First-principles data

At the GW (G₀W₀@r2SCAN) level, SrIr$_{2}$P$_{2}$ (P3$_{2}$21) shows a calculated least direct gap of 0.48 eV, a quasiparticle weight at valence top of 0.75 and a quasiparticle weight at conduction bottom of 0.75.

At the DFT-HSE06 level, Gd$_{3}$SbO$_{7}$ (Cmcm) shows a calculated least direct gap of 4.94 eV and a calculated band gap with spin-orbit coupling of 4.62 eV.

According to DFT-HSE06, C$_{5}$H$_{5}$CdCl$_{3}$N$_{4}$ (P2$_{1}$/c) has a calculated least direct gap of 4.31 eV and a calculated band gap with spin-orbit coupling of 4.31 eV.

At the DFT-HSE06 level, C$_{3}$H$_{5}$F$_{6}$FeN$_{4}$O$_{3}$P (P$\bar{1}$) shows a calculated least direct gap of 3.26 eV and a calculated band gap with spin-orbit coupling of 3.25 eV.

According to DFT-r2SCAN, CsLuP$_{2}$O$_{7}$ (P2$_{1}$/c) has a calculated least direct gap of 5.93 eV.

At the GW (G₀W₀@HSE06) level, BiInO4 (Cmmm) shows a calculated least direct gap of 1.27 eV, a quasiparticle weight at valence top of 0.74 and a quasiparticle weight at conduction bottom of 0.81.

According to DFT-HSE06, Cs2HgBr3Cl (Immm) has a calculated least direct gap of 3.08 eV, a calculated band gap with spin-orbit coupling of 2.02 eV and a calculated least direct gap with spin-orbit coupling of 2.94 eV.

According to DFT-HSE06, C$_{30}$H$_{28}$CuN$_{8}$O$_{6}$S$_{2}$ (P$\bar{1}$) has a calculated least direct gap of 2.70 eV.

At the r2SCAN+rVV10 level, RbKZn2As2 (P-3m1) shows a calculated least direct gap of 0.80 eV.

At the r2SCAN+rVV10 level, ordered Na$_{0.5}$Li$_{0.5}$HgCl$_{3}$ (R$\bar{3}$) shows a calculated least direct gap of 3.09 eV and a calculated band gap with spin-orbit coupling of 3.05 eV.

According to DFT-HSE06, stannite CuZn2InS4 (I-42m) has a calculated least direct gap of 2.05 eV and a calculated band gap with spin-orbit coupling of 2.03 eV.

According to DFT-HSE06, KSr$_{2}$PuCl$_{8}$ (P2/m) has a calculated least direct gap of 3.70 eV.